Ba2ZrSnO6 (P4/mmm) by DFT (PBE) -> shear modulus (VRH average) 89.20 GPa, E_Hill 221.7 GPa, Poisson's ratio (Voigt–Reuss–Hill average) 0.243, polycrystalline longitudinal sound velocity 6.355 km/s, vt (polycrystal) 3.704 km/s